Crystal, Space group, Case, Functional, Net magnetic moment [μB/atom]
trigonal Ni3In2, P-3m1, on the lattice of Ag3In2, MS0, 0.30